Simulation summary

LaCu2Ga2 (I4/mmm) by r²SCAN => unscreened free-carrier plasma energy ħω_p 5.45 eV, smallest principal Drude plasma energy ħω_p 4.09 eV, energy of the lowest plasmon mode 13.26 eV, LSPR quality factor −ε′/ε″ (λ = 633 nm) 0.68, αs (opaque sample) 36 %, visible transmittance T_vis at a film thickness of 10 nm 35 %
W4Ta3Ti (Immm, #71) by r²SCAN => unscreened free-carrier plasma energy ħω_p 6.13 eV, smallest principal Drude plasma energy ħω_p 5.07 eV, energy of the lowest plasmon mode 23.39 eV, αs (opaque sample) 36 %, visible transmittance T_vis at a film thickness of 10 nm 21 %, width of the hyperbolic region 0.00 eV
Al2AgCu (Cmcm, #63) by r²SCAN => unscreened free-carrier plasma energy ħω_p 5.46 eV, smallest principal Drude plasma energy ħω_p 4.99 eV, energy of the lowest plasmon mode 14.82 eV, LSPR quality factor −ε′/ε″ (λ = 633 nm) 0.36, αs (opaque sample) 28 %, visible transmittance T_vis at a film thickness of 10 nm 10 %
Al5Ir2Ca (Immm, #71) by r²SCAN => unscreened free-carrier plasma energy ħω_p 4.65 eV, smallest principal Drude plasma energy ħω_p 3.94 eV, energy of the lowest plasmon mode 16.85 eV, LSPR quality factor −ε′/ε″ (λ = 633 nm) 0.44, αs (opaque sample) 38 %, visible transmittance T_vis at a film thickness of 10 nm 33 %